formula & space group & case & functional & remark & result \\
\hline
vitreous SiO$_{2}$ & - & one H2O molecule, at one cell's bottleneck, centred 2.11 Å from the nearest atom of the undisturbed glass, closest contact H to O 1.79 Å, at the transition state & r²SCAN+rVV10 & a learned potential made the glass & Bader charge of the molecule -0.01 e; longest bond length in the molecule 0.967 Å; largest displacement of an atom of the glass 0.32 Å; strain energy of the glass 0.94 eV \\
monoclinic HfO2 & P21/c & vacancy of O next to a vacancy of O, in its lowest form at each charge & HSE06 & the pair may not be bound; not checked against measurements & change in formation energy at a hydrostatic volume change of -1.5% (charge +2, Fermi level at the valence band top) -27 meV; change in formation energy at a hydrostatic volume change of +1.5% (charge +2, Fermi level at the valence band top) -16 meV; change in formation energy at -2% biaxial strain in the (001) plane (charge +2, Fermi level at the valence band top) -191 meV; change in formation energy at +2% biaxial strain in the (001) plane (charge +2, Fermi level at the valence band top) -43 meV; change in formation energy at -1% strain under uniaxial stress along [100] (charge +2, Fermi level at the valence band top) -42 meV; change in formation energy at +1% strain under uniaxial stress along [100] (charge +2, Fermi level at the valence band top) 30 meV \\
gas-phase reaction SiH3Me + NH3 → SiH3(NH2) + CH4 & - & - & transition-state theory on r²SCAN-D4//PBE0-D3(BJ) & not checked against measurements; the barrier from the reactants' complex may be much higher & log10 of the rate per molecule in s⁻¹ under 100 Pa of the co-reactant (200 °C) -18.3; log10 of the rate per molecule in s⁻¹ under 100 Pa of the co-reactant (300 °C) -14.5; log10 of the rate per molecule in s⁻¹ under 100 Pa of the co-reactant (400 °C) -11.9 \\
amorphous In-Ga mixed oxide with a molar In-to-Ga ratio of 1:1 & - & O atom (bonded to 3 In and 1 Ga; 3.58 Å from the defect) at an O vacancy (charge 0; the missing O was bonded to 4 In; nearest metals In at 1.7 Å, In at 2.1 Å, In at 2.5 Å, In at 2.6 Å and Ga at 3.8 Å) & LAK on r²SCAN geometries & such values missed their lab check; a learned potential made the glass; includes a lasting rearrangement of the glass & quadrupole coupling C_Q of ¹⁷O 1.21 MHz \\
gas-phase reaction Zr(OMe)4(NH3) → Zr(OMe)4 + NH3 & - & - & PBE0-D3(BJ) & - & Zr-N distance to the leaving ligand in the reactant 2.458 Å; total Wiberg-Mayer bond order to the leaving ligand 0.28; relaxed force constant of the bond that breaks 73 N/m; Bader charge on the leaving ligand in the reactant 0.07 e; electronic dissociation energy to unrelaxed fragments 94 kJ/mol \\
AlN(10-10) with 1 ML NH$_{2}$ atop surface Al and 1 ML H atop surface N (one per site) & - & band of the Al-N stretch of NH2 bonded to Al (mixed with the motion of the slab's own bonds; 2 modes per cell) at the reacting site before the step N-H* + SiMe3(NMe2) → N-SiMe3* + HNMe2, 0.9 nm² cell & r²SCAN+rVV10 & not checked against measurements & infrared intensity (per cell, field normal to the surface) 45 km/mol \\
amorphous InGaZnO4 of low density (4.75 g/cm³) & - & Ga atom (bonded to 4 O; 3.76 Å from the defect) at an O vacancy holding two H (charge +2; as one H on metal and a hydroxyl; the missing O was bonded to 1 In and 3 Zn; nearest metals Zn at 1.9 Å, In at 1.9 Å, Zn at 2.0 Å, Zn at 3.1 Å and Zn at 3.2 Å) & r²SCAN & such values missed their lab check; a learned potential made the glass & quadrupole coupling C_Q of ⁷¹Ga -7.7 MHz; field-gradient asymmetry η 0.74 \\
the gas-phase dissociative electron attachment e⁻ + HfMe2 → HfMe⁻ + CH3 & - & - & PBE0-D3(BJ)//ωB97X-D3(BJ) & not checked against measurements; the spin-orbit correction may lower a closed shell slightly too much & thermochemical threshold energy at 0 K 2.85 eV \\